Calculated properties

LaCoSi (P4/nmm), (100) surface, 6.0 Å film / r2SCAN meta-GGA / surface formation energy: 1.30 J/m²
rutile TiO₂, (100) face, 4.6-Å-thick slab / rSCAN (remark: doubtful: it includes the strain energy of another functional's geometry) / surface formation energy: 0.87 J/m² [experimental value: TiO2 (rutile, P42/mnm): mean surface energy 2.2 J/m² (calorimetry)]
rock-salt InP, (110) face, 9.8-Å-thick slab / DFT (PBE) / surface formation energy: 0.60 J/m² [experimental value: InP (F-43m): surface energy 0.86 J/m² (single crystal, (110) face, indentation bend fracture)]
ordered Hf₀.₆Zr₀.₄N (No. 71), (010) face, 6.8-Å-thick slab / r2SCAN meta-GGA / surface formation energy: 1.61 J/m²